Calculated properties

## underdense amorphous InGaZnO4 of density 4.75 g/cm³, O atom (bonded to 3 In; 3.45 Å from the defect) at an O vacancy holding one H (charge -1; as H on metal; the missing O was bonded to 2 In, 1 Ga and 1 Zn; nearest metals Ga at 1.7 Å, Zn at 2.6 Å, In at 2.6 Å, In at 3.0 Å and Zn at 3.4 Å)
HSE06 on r²SCAN geometries results
remark: such values missed their lab check; a learned potential made the glass; it may ionize in a larger cell; metals trap two of the electrons, and in HSE06 such forms are almost never as stable as charge +1; includes a lasting rearrangement of the glass
¹⁷O NMR quadrupolar coupling parameter C_Q: 5.60 MHz